wurtzite CuI (P63mc)
functional: LDA (VWN)
remark: doubtful: it includes the strain energy of another functional's geometry
energy relative to the P-3m1 structure: 6.44 meV/atom